Simulation summary

Within PBEsol+SOC, Mn substituting for Co in TaCoCuAl [F-43m] (1 in 8) (remark: doubtful: the moment doesn't fit the electron count, so bands are partly filled on this k-mesh) is found to have a total spin magnetic moment of the cell of 1.395 Bohr magnetons, a maximum site-projected spin moment of 0.445 Bohr magnetons and a maximum absolute local orbital moment of 0.038 Bohr magnetons.
Within r2SCAN+D3(BJ), Cu-site vanadium in orthorhombic CuSiO3 [Pmma] (x_V = 25%) (remark: not the ground state; doubtful) is found to have a total spin magnetic moment of the cell of 4 Bohr magnetons and a maximum site-projected spin moment of 1.619 Bohr magnetons.
Within HLE17, Sn substituting for V in Rb2LiVS4 [Fddd] (1 in 4) is found to have a total spin magnetic moment of the cell of 1 Bohr magnetons and a maximum site-projected spin moment of 0.164 Bohr magnetons.
Within r²SCAN, V substituting for Ge in thortveitite-type Sc2Ge2O7 [C2/m] (25% V) is found to have a total spin magnetic moment of the cell of 1 Bohr magnetons and a maximum site-projected spin moment of 0.792 Bohr magnetons.
Within GGA-PBEsol, N substituting for O in ilmenite NiTiO3 [R-3] (1 in 24) (remark: not the ground state) is found to have a total spin magnetic moment of the cell of 15 Bohr magnetons and a maximum site-projected spin moment of 1.504 Bohr magnetons.
Within r2SCAN+D4, Se-site I (ISe) in a sheet of ordered GaSe0.5S0.5 (substituted fraction x = 1/8) is found to have a total spin magnetic moment of the cell of 1 Bohr magnetons and a maximum site-projected spin moment of 0.129 Bohr magnetons.
Cr-site Sn (SnCr) (site 1 of 2) in trigonal WMo2CrN4 (tungsten molybdenum chromium nitride) [P3m1] (x_Sn = 25%) was studied in GGA-PBEsol (remark: doubtful), where its total spin magnetic moment of the cell equals 2.344 Bohr magnetons and its maximum site-projected spin moment equals 1.910 Bohr magnetons.
Te-site S (STe) (3-fold site) in rhombohedral Fe3Te4 (iron telluride) [R-3] (substituted fraction x = 1/16) was studied in HSE (remark: doubtful: the cells may be in different spin or electronic states, so their differences needn't come from the stated change), where its total spin magnetic moment of the cell equals 32 Bohr magnetons and its maximum site-projected spin moment equals 3.117 Bohr magnetons.
Ge-site In (InGe) in orthorhombic Na2Ga2GeSe6 [Fdd2] (substituted fraction x = 1/4) was studied in r²SCAN (remark: doubtful: the moment doesn't fit the electron count, so bands are partly filled on this k-mesh), where its total spin magnetic moment of the cell equals 0.571 Bohr magnetons and its maximum site-projected spin moment equals 0.084 Bohr magnetons.
Within PBEsol+U, Ge-site Cr (CrGe) in chalcopyrite CdGeAs2 (substituted fraction x = 1/8) is found to have a total spin magnetic moment of the cell of 2.015 Bohr magnetons and a maximum site-projected spin moment of 3.327 Bohr magnetons.
Within GGA-PBEsol, O-site N (NO) in tetragonal Cs2OsO2F4 [I4/mmm] (substituted fraction x = 1/8) is found to have a total spin magnetic moment of the cell of 1 Bohr magnetons.
Within CAM-B3LYP, V substituting for Al (next to 1 N) in Al6C3N2 [R-3m] (1 in 24) (remark: doubtful: the moment doesn't fit the electron count, so bands are partly filled on this k-mesh) is found to have a total spin magnetic moment of the cell of 2.5 Bohr magnetons and a maximum site-projected spin moment of 1.782 Bohr magnetons.